| formula | space group | functional | result |
|---|---|---|---|
| rhombohedral Zr2IrCo | R-3m, No. 166 | MACE-MPA-0 (machine-learned potential) | GH 39.31 GPa; Hill Young's modulus EH 109.0 GPa; maximum phonon frequency at Γ (simulation cell) 193.4 cm^-1; ν_VRH 0.386; polycrystalline P-wave velocity 4.527 km/s; vt (polycrystal) 1.954 km/s |
| orthorhombic PbZn2O3 | Immm, No. 71 | optB88-vdW | GH 47.24 GPa; Hill Young's modulus EH 126.3 GPa; ν_VRH 0.336; polycrystalline P-wave velocity 4.802 km/s; vt (polycrystal) 2.384 km/s |
| orthorhombic Ru2Co3Rh | Pmm2, No. 25 | MACE-MPA-0 (machine-learned potential) | GH 128.4 GPa; Hill Young's modulus EH 326.3 GPa; ν_VRH 0.271; polycrystalline P-wave velocity 6.233 km/s; vt (polycrystal) 3.494 km/s; Debye temperature derived from elastic moduli 496.5 K |
| rhombohedral Ti2Al5 | R-3m, No. 166 | MACE-MPA-0 (machine-learned potential) | GH 29.54 GPa; Hill Young's modulus EH 80.17 GPa; stiffness matrix element C11 128.6 GPa; stiffness matrix element C12 76.36 GPa; stiffness matrix element C13 68.72 GPa; stiffness matrix element C33 158.2 GPa |